At the PBEsol level, a rock-salt sodium hydride(001) slab (7.2 Å thin film) shows a theoretical direct gap Eg,dir of 4.303 eV.

At the LDA level, a freestanding sheet of arsenic triselenide in P21/c (2-layer slab) shows a theoretical direct gap Eg,dir of 1.211 eV. Experimentally, bulk As2Se3 (phase not stated) has a smallest direct gap of 2.0 eV (single crystal, 300 K, optical absorption).

At the PBEsol level, a 3C-silicon carbide(110) slab (hydrogen-terminated film, 6.2 Å thick) shows a theoretical direct gap Eg,dir of 2.334 eV. Experimentally, bulk SiC (cubic, F-43m) has a smallest direct gap of 6.0 eV (300 K).

According to HSE06@PBE, ordered Hf0.5Zr0.5O2 in P21 has a theoretical direct gap Eg,dir of 5.707 eV.